According to rVV10, ZrSnTe4 (P-3m1) (remark: without LO-TO splitting) has a highest phonon wavenumber at q = 0 (without LO–TO splitting) of 195 cm^-1.